Pb5CdSe3S3 (P4/mmm) | GGA-PBEsol | volume 26.2 Å³ per atom
CoInGe (P4/nmm) | GGA-PBEsol | volume 16.2 Å³ per atom
MnNi5 (P-62m), biaxially strained by -1.5% in the (0001) plane | MEAM (force field) | volume 11.0 Å³ per atom
CrGa3 (I4/mmm) | HISS (remark: not the ground state; doubtful) | volume 16.4 Å³ per atom
Mn2Fe3Co2Pt (C2/m), uniaxially strained by +1.2% along [001] | GGA-PBEsol | volume 12.0 Å³ per atom
CaBePH (P3m1) | r²SCAN | volume 13.6 Å³ per atom
Pb2SnTiO6 (P4/mmm) | r²SCAN | volume 12.9 Å³ per atom
CoNi4Pd3 (Cmmm) | HSE | volume 13.2 Å³ per atom
Y5La3Sb8 (R-3m) | MACE-MPA-0 (machine-learned potential) | volume 31.9 Å³ per atom
TaPd (P4/nmm), biaxially strained by -1.5% in the (001) plane | GGA-PBEsol | volume 15.9 Å³ per atom
MnBPb (P21/m), spins parallel | r²SCAN (remark: doubtful) | volume 18.0 Å³ per atom
Cs6AgAuO2 (P-6m2) | HSE | volume 42.4 Å³ per atom